Simulation summary

Compound	Space group	System	Functional	Mean isomer shift against CaSnO3 or SnO2 [mm/s]
ScRu₂Sn₂	No. 59	119Sn Mössbauer parameters	r2SCAN	1.60
Sr₂Ni₃IrSn₄	No. 115	119Sn Mössbauer parameters	r2SCAN	1.74